DFT results

At the rVV10 level, CO3Sb (R-3m, No. 166) shows a formation energy from the elements of -1.27 eV/atom. At the PET-OMat-S (machine-learned potential) level, Al2B6Ga (R-3m, No. 166) shows a formation energy from the elements of 0.14 eV/atom. According to PET-MAD-S 1.6+D3(BJ) (machine-learned potential), Br5CsMgRb2 (Immm, No. 71) has a formation energy from the elements of -2.11 eV/atom. At the HSE level, CuYZn (C2/m, No. 12) (remark: doubtful: it includes the strain energy of another functional's geometry) shows a formation energy from the elements of -0.33 eV/atom. At the TPSS level, Bi4Mg5Sr (P-3m1, No. 164) (remark: doubtful: it includes the strain energy of another functional's geometry) shows a formation energy from the elements of -0.41 eV/atom. At the SCAN+rVV10 level, Se4Ta3Te4W (P3m1, No. 156) shows a formation energy from the elements of -0.43 eV/atom. According to r²SCAN, HgScOSe (C2/m) has a formation energy from the elements of -2.01 eV/atom. At the GGA-PBEsol level, Hg4STe3 (Cm) shows a formation energy from the elements of -0.14 eV/atom. At the GGA-PBEsol level, W2VSi2C5 (P3m1) shows a formation energy from the elements of 0.26 eV/atom. At the OFR2 level, AgSn (P2/m, No. 10) (remark: doubtful: it includes the strain energy of another functional's geometry) shows a formation energy from the elements of 0.14 eV/atom. According to optB86b-vdW, GeO4Zn2 (Pbam, No. 55) (remark: doubtful: it includes the strain energy of another functional's geometry) has a formation energy from the elements of -1.65 eV/atom. At the vdW-DF3-opt1 level, BaNa2S2Se2Sn (C2, No. 5) (remark: doubtful: it includes the strain energy of another functional's geometry) shows a formation energy from the elements of -1.22 eV/atom. According to r²SCAN, NaAlS2 (R-3m) has a formation energy from the elements of -1.39 eV/atom. At the r2SCAN+rVV10 level, ordered Sc0.875Ga0.125N (Cmmm, No. 65) shows a formation energy from the elements of -1.99 eV/atom. According to LDA, Hf2O6PbSn (R3m, No. 160) (remark: doubtful: it includes the strain energy of another functional's geometry) has a formation energy from the elements of -2.90 eV/atom. According to SCAN, HfIr2Si2 (I4/mmm, No. 139) (remark: doubtful: it includes the strain energy of another functional's geometry) has a formation energy from the elements of -0.95 eV/atom. At the SevenNet-l3i5 (machine-learned potential) level, C2Mo3N3Ta2 (P3m1, No. 156) shows a formation energy from the elements of -0.42 eV/atom. According to PET-OMat-S (machine-learned potential), Cu4P2Sr (R-3m, No. 166) has a formation energy from the elements of -0.41 eV/atom. At the GGA-PBEsol level, HgTe3Zn2 (I212121, No. 24) shows a formation energy from the elements of -0.20 eV/atom. At the HSE level, InNi2Sn (P4/mmm, No. 123) shows a formation energy from the elements of -0.15 eV/atom. At the r2SCAN+rVV10 level, InNiSb (F-43m, No. 216) shows a formation energy from the elements of -0.19 eV/atom. At the SCAN level, HfN2Sc (P63/mmc, No. 194) (remark: doubtful: it includes the strain energy of another functional's geometry) shows a formation energy from the elements of -2.04 eV/atom. According to vdW-DF3-opt2, F6HfRbTl (P312, No. 149) has a formation energy from the elements of -3.27 eV/atom. According to GGA-PBEsol, ordered Mg2Si0.5Ge0.5 (R-3m, No. 166) has a formation energy from the elements of -0.22 eV/atom.